Simulation summary

tetragonal Cu2 V3 (I4/mmm), (001) face, film 13.7 angstroms in thickness
functional: DFT-PBEsol
density of states within about 0.2 eV of the Fermi energy: 0.924 states/eV per atom

InAu3Sn3 (R-3), (10-11) surface, 13.1 Å film
functional: DFT-r2SCAN
density of states within about 0.2 eV of the Fermi energy: 0.416 states/eV per atom